DFT results

1. Ni (Fm-3m): PBEsol (remark: not checked against measurements) bulk Sharvin conductance per unit area in the [1-10] direction at room temperature 1.90 ×10¹⁵ S/m²
2. AlSc (Pm-3m): RPBE on rescaled r2SCAN geometries (remark: not checked against measurements) bulk Sharvin conductance per unit area in the [001] direction at room temperature 0.379 ×10¹⁵ S/m²